{"compound": "fluorinated monoclinic ZrO2(-111), with 18.0 F per nm²", "system": "reaction Zr(OH)2* + 2 F* → Zr vacancy + ZrF2(OH)2(g) at a top Zr atom (originally bonded to 6 F; already out on the surface, 6.4 Å from its lattice site), in a rebuilt form of the surface, 1.33 nm² cell", "method": "rev-vdW-DF2//r2SCAN+rVV10", "remark": "not checked against measurements; a state may be metastable; includes a rearrangement of the surface; the surface has many rebuilt forms, and lower ones may exist; the surface is metastable, as it has a lower form", "energy to desorb the etch product [eV]": 2.39}
{"compound": "(01-12) surface of α-AlF3 at its hexacoordinate site", "system": "reaction Al(CF3COO)3* → Al vacancy + Al(CF3COO)3(g) at a top Al atom (originally bonded to 6 F), cell area 1.92 nm²", "method": "ωB97M-V//r2SCAN+rVV10", "remark": "not checked against measurements; a state may be metastable", "energy to desorb the etch product [eV]": 5.88}
{"compound": "InF3(01-12) facet", "system": "reaction In(PEt3)* + 3 F* → In vacancy + InF3(PEt3)(g) at a top In atom (originally bonded to 6 F), cell area 1.17 nm²", "method": "HSE06-D3(BJ)//r2SCAN+rVV10", "remark": "not checked against measurements", "energy to desorb the etch product [eV]": 4.66}
{"compound": "bare Cu2O(111)", "system": "reaction CuCl(NH3)2* + H* (on O) → Cu vacancy holding 1 H + CuCl(NH3)2(g) at a top Cu atom (originally bonded to 1 O), 1.24 nm² cell", "method": "r2SCAN+rVV10", "remark": "not checked against measurements; a state may be metastable; another spin state is close in energy; its electronic state is in doubt", "energy to desorb the etch product [eV]": 3.01}
{"compound": "LaCl3(10-10) facet", "system": "reaction La(NH2)2* + Cl* → La vacancy + LaCl(NH2)2(g) at a top La atom (originally bonded to 8 Cl), cell area 1.96 nm²", "method": "rev-vdW-DF2//r2SCAN+rVV10", "remark": "not checked against measurements", "energy to desorb the etch product [eV]": 4.80}
{"compound": "CoCl2(10-14) with a single CoCl2 unit added", "system": "reaction Co(NMe2)2* → Co(NMe2)2(g) at the added Co atom (originally bonded to 4 Cl), cell area 1.49 nm²", "method": "HSE06-D3(BJ)//r2SCAN+rVV10", "remark": "not checked against measurements", "energy to desorb the etch product [eV]": 2.70}
{"compound": "Ni(111) with an adatom", "system": "reaction Ni(PF3)* → Ni(PF3)(g) at the added Ni atom (originally bonded to 3 Ni), cell area 1.30 nm²", "method": "rev-vdW-DF2//r2SCAN+rVV10", "remark": "not checked against measurements; a state may be metastable", "energy to desorb the etch product [eV]": 3.01}
{"compound": "fluorinated beta-Ga2O3(010), 11.6 F/nm²", "system": "reaction Ga(THF)2* + 3 F* → Ga vacancy + GaF3(THF)2(g) at a top Ga atom (originally bonded to 3 F and 2 O), cell area 1.37 nm²", "method": "rev-vdW-DF2//r2SCAN+rVV10", "remark": "not checked against measurements; a state may be metastable; the surface is metastable, as it has a lower form", "energy to desorb the etch product [eV]": 3.72}